C3H8Cl5N2NaO2Os in P-1, #2 by r2SCAN+rVV10 → shortest Os–Cl distance 2.31 Å, shortest Na–O distance 2.33 Å
CuAgAl in I4mm by r2SCAN → formation enthalpy -0.09 eV atom⁻¹
RbNa2PbF8 in P2/m, #10 by r2SCAN → formation enthalpy -2.43 eV atom⁻¹
Bi2InSe4Cl in C2/m by r2SCAN+rVV10 → volume per atom 26.1 Å³/atom
Y2Pt3AuSi4 in P-4m2, #115 by r2SCAN → shear modulus G 54.7 GPa, Young's modulus E 147 GPa, negative ratio of transverse to axial strain 0.35, ρ 10.2 g/cm3, bulk modulus (K) 159 GPa, elastic anisotropy (universal index) 0.34
KNaVO3 in C2/c by r2SCAN+U → effective density of states in the valence band at room temperature 6.5e+20 cm^-3, energy separation to the next valence band of the same spin 0.00 eV, absolute energy difference between the majority- and minority-spin VBMs 1.83 eV
NaScSnCl6 in P-31c, #163 by r2SCAN+rVV10 → hole effective mass in the ab plane 0.68 m_e, mh* (∥ c) 0.73 m_e
ZnCr2GeO6 in R3 by r2SCAN+U → ⟨V_Bader⟩(Zn) 8.9 Å³, ⟨V_Bader⟩(Cr) 7.7 Å³, ⟨V_Bader⟩(Ge) 6.3 Å³, ⟨V_Bader⟩(O) 11.2 Å³
Ca2Cu3AlSi4 in P-4m2, #115 by r2SCAN → absorption cross section per unit volume of a small sphere in water from 400 to 700 nm 12 μm²/μm³, absorption cross section per unit volume of a small sphere in water from 700 to 1350 nm 7.9 μm²/μm³
Rb2TlCaBr5 in P4/mmm, #123 by r2SCAN+rVV10 → hole effective mass in the ab plane 1.4 m_e, mh* (∥ c) 1.4 m_e
Ca3Tl2Pb in Cmmm, #65 by r2SCAN → ωp 5.29 eV, root mean square (RMS) electron velocity on the Fermi surface 8.21 ×10⁵ m/s, product of resistivity and mean free path 15.5 ×10⁻¹⁶ Ω m², minimum plasma energy ħω_p 4.71 eV, largest principal value of ωp 6.23 eV, figure of merit ρλ along the optimal transport axis 12.7 ×10⁻¹⁶ Ω m²
Ba5AgAu2 in I4/mcm by r2SCAN → average Bader charge of Ba 0.96 e, average Bader charge of Ag -1.66 e, average Bader charge of Au -1.54 e